Simulation summary

TaVWMo<sub>3</sub> in #11
functional: r2SCAN
ρλ along the worst axis: 10.0 ×10⁻¹⁶ Ω m²